Computed values

AlGeTe (space group R-3m) / a photovoltaic cell's simulation (drift-diffusion, with HSE06's gap and AMSET on r2SCAN's bands) / power conversion efficiency under 520 nm laser illumination: 27.8 % / fill factor (FF) under a 520 nm laser: 81 % / short-circuit current density J_sc normalized to laser irradiance at 520 nm: 415 mA/W / open-circuit voltage under 520 nm laser illumination: 0.83 V
Tl₃PmSe₃ (thallium promethium selenide) (space group #11) / r2SCAN+rVV10 / mass density: 7.23 g cm⁻³ / E_hull (compound itself excluded from the hull): 11 meV atom⁻¹